Calculated properties

* bare wurtzite ZnO(10-10), reaction H2O → OH* + H* (dissociative adsorption), 1.34 nm² cell: r²SCAN+rVV10 vacuum-aligned highest occupied eigenvalue of the initial slab -5.91 eV, pre-reaction slab LUMO (vs. vacuum) -4.68 eV, out-of-plane dipole moment change per cell from the starting surface to the transition state (outward positive) 0.07 e Å